Simulation summary

ωB97M-V/SMD//B3LYP-D4 gives the Ge–Si bond oxidation reaction between Ge(SiH₃)(OH)₂-SiH₃ (cluster representation of SiGe) and the aqueous H₂O₂/HCl system (stepwise oxidation mechanism, with 3 additional explicit waters, etchant as a preformed complex at 1 M) (remark: this method missed its lab check; ωB97M-V's barriers for Ge and SiGe are far above those from measured etch rates) a Gibbs free energy barrier at 25 °C (largest rise from the reactants or any preceding minimum) of 80.5 kJ mol⁻¹ and a log10 of the Eyring rate constant per bond (s⁻¹) at 25 °C and 1 M preassociated etchant of -1.3.
ωB97M-V/C-PCM//B3LYP-D4 predicts that the aqueous cleavage of the Si-O bond of Si(CH3)3-OSi(OH)3 (a cluster model of a silylated oxide or low-k film) by HF with acetic acid (microsolvated by 3 additional H2O, c(preassociated etchant) = 1 mol/L, associative path) (remark: this method missed its lab check) has a Gibbs free energy barrier at 25 °C (largest rise from the reactants or any preceding minimum) of 112.1 kJ mol⁻¹ and a log10 of the Eyring rate constant per bond (s⁻¹) at 25 °C and 1 M preassociated etchant of -6.8.
ωB97M-V/C-PCM//B3LYP-D4 gives the breaking of the In-P bond in a cluster model of InP, InCl₂(H₂O)-PH₂, on reaction with HF in the aqueous phase (3 additional explicit H₂O, etchant at 1 mol L⁻¹, path starting with binding of the new group at the metal center) (remark: this method missed its lab check; the metal has fewer neighbors than in many solids, so may react far more easily than its film; the metal may hold too few waters; ωB97M-V's barriers on metals are below measured ones) a Gibbs free energy barrier at 25 °C (largest rise from the reactants or any preceding minimum) of 65.5 kJ mol⁻¹ and a base-10 logarithm of the per-bond Eyring rate in s⁻¹ at 25 °C and an etchant concentration of 1 mol L⁻¹ of 1.3.
DLPNO-CCSD(T)/CBS//B3LYP-D4 plus ωB97M-V/SMD solvation gives acid hydrolysis of the Si–O bond in the SiO₂ cluster model Si(OH)₂F-OSi(OH)₃ by aqueous H₃O⁺ (plus 3 explicit H2O, etchant conc. 1 M, proceeding associatively on a path other than the lowest found) (remark: this method missed its lab check; probably too high, as the hydronium must stay beside the bond) a Gibbs free energy barrier at 25 °C (largest rise from the reactants or any preceding minimum) of 91.0 kJ mol⁻¹.
ωB97M-V/SMD//B3LYP-D4 gives the aqueous cleavage of the Si-O bond of Si(CH3)2(CH2OC(O)(C(CH3)(=CH2)))-OCH3 by acid hydrolysis with H3O⁺ (3 added explicit waters, c(etchant) = 1 mol/L, along the associative path) (remark: this method missed its lab check) a Gibbs free energy barrier at 25 °C (largest rise from the reactants or any preceding minimum) of 55.6 kJ mol⁻¹, a base-10 logarithm of the per-bond Eyring rate in s⁻¹ at 25 °C and an etchant concentration of 1 mol L⁻¹ of 3.0 and a log k2 (Eyring, per bond, k2 in M⁻¹ s⁻¹, 25 °C, infinite dilution) of 3.0.
ωB97M-V/SMD//B3LYP-D4 predicts that the aqueous cleavage of the Ge-Si bond of Ge(SiH3)(OH)2-SiH3 (a cluster model of SiGe) by F⁻ (no further explicit waters, etchant at 1 mol/L, associative path) (remark: this method missed its lab check; with so few waters the separated reactants lie too high, so the etchant seems too reactive; ωB97M-V's barriers for Ge and SiGe are far above those from measured etch rates) has a Gibbs free energy barrier at 25 °C (largest rise from the reactants or any preceding minimum) of 82.6 kJ mol⁻¹, a base-10 logarithm of the per-bond Eyring rate in s⁻¹ at 25 °C and an etchant concentration of 1 mol L⁻¹ of -1.7 and a log k2 (Eyring, per bond, k2 in M⁻¹ s⁻¹, 25 °C, infinite dilution) of 4.0.
ωB97M-V/C-PCM//B3LYP-D4 gives Si–N bond cleavage by HF together with H₃O⁺ in the silicon nitride cluster model Si(NH₂)₃-N(SiH₃)₂ in aqueous solution (microsolvated by 3 additional H2O, c(preassociated etchant) = 1 mol/L, associative path) (remark: this method missed its lab check; probably overstates the barrier, as another protonated group would leave first; ωB97M-V's Si-N barriers are far below those from measured etch rates) a Gibbs free energy barrier at 25 °C (largest rise from the reactants or any preceding minimum) of 92.7 kJ mol⁻¹ and a log10 of the Eyring rate constant per bond (s⁻¹) at 25 °C and 1 M preassociated etchant of -3.4.
ωB97M-V/C-PCM//B3LYP-D4 gives the aqueous oxidation of the Si-Si bond of SiH3-SiH3 (a cluster model of silicon) by HO2⁻ (1 M etchant, 3 extra explicit solvent waters, competing path to the lowest found, oxidation in multiple steps) (remark: this method missed its lab check) a Gibbs free energy barrier at 25 °C (largest rise from the reactants or any preceding minimum) of 52.4 kJ mol⁻¹.